DFT results

rev-vdW-DF2 predicts that an ordered monolayer of the phosphonic acid C8H19O3P (R-PO(OH)2 → RPO3* + H2, R = octyl) on bare TiN(100) surface (3.74 molecules per nm², 1 per cell) (remark: this kind of calculation missed its lab check; such changes were mostly too negative) has a work-function modification Δϕ due to the coating of 0.66 eV. BEEF-vdW on rev-vdW-DF2 geometries gives an ordered monolayer of the carboxylic acid C11H5F17O2 (R-COOH → RCOO* + H*, R = 1H,1H,2H,2H-perfluorodecyl, H* on a surface anion) on bare Cu$_2$O(111) surface (2.15 molecules per nm², 2 per cell) (remark: this kind of calculation missed its lab check; such changes were mostly too negative; a non-stoichiometric surface may be more stable; protons moved, so the layer isn't quite the equation's product; includes a rearrangement of the surface) a coating-induced vacuum level shift without band bending of 0.10 eV. BEEF-vdW on rev-vdW-DF2 geometries predicts that an ordered monolayer of the sulfonic acid C12H26O3S (R-SO3H → RSO3* + ½ H2, R = dodecyl) on adsorbate-free Co(0001) surface (3.17 molecules per nm², 1 per cell) (remark: this kind of calculation missed its lab check; such changes were mostly too negative) has a work-function modification Δϕ due to the coating of 0.05 eV. rev-vdW-DF2 gives an ordered monolayer of the sulfonic acid C10H5F17O3S (R-SO3H → RSO3* + ½ H2, R = 1H,1H,2H,2H-perfluorodecyl) on adsorbate-free Cu(111) surface (3.64 molecules per nm², 2 per cell) (remark: this kind of calculation missed its lab check; such changes were mostly too negative) a work-function modification Δϕ due to the coating of 0.87 eV. optB88-vdW on rev-vdW-DF2 geometries predicts that an ordered monolayer of the phosphonic acid C18H39O3P (R-PO(OH)2 → RPO3* + H2, R = octadecyl) on adsorbate-free Mo(110) surface (4.77 molecules per nm², 1 per cell) (remark: this kind of calculation missed its lab check; such changes were mostly too negative; noisy by about 0.05 eV) has a work-function modification Δϕ due to the coating of -1.26 eV. BEEF-vdW on rev-vdW-DF2 geometries predicts that an ordered monolayer of the carboxylic acid C3H6O2 (R-COOH → RCOO* + H*, R = ethyl, H* on a surface anion) on clean monoclinic ZrO$_2$(-111) (2.25 molecules per nm², 1 per cell) (remark: this kind of calculation missed its lab check; such changes were mostly too negative) has a coating-induced vacuum level shift without band bending of -1.38 eV. r²SCAN+rVV10 on rev-vdW-DF2 geometries gives an ordered monolayer of the thiol C12H26S (R-SH → RS* + H*, R = dodecyl, H* on a surface anion) on pristine α-Al$_2$O$_3$(0001) (5.11 molecules per nm², 1 per cell) (remark: this kind of calculation missed its lab check; such changes were mostly too negative) a coating-induced vacuum level shift without band bending of 0.78 eV. BEEF-vdW on rev-vdW-DF2 geometries predicts that an ordered monolayer of the sulfonic acid C8H18O3S (R-SO3H → RSO3* + ½ H2, R = octyl) on adsorbate-free W(110) surface (4.72 molecules per nm², 1 per cell) (remark: this kind of calculation missed its lab check; such changes were mostly too negative) has a work-function modification Δϕ due to the coating of -3.35 eV.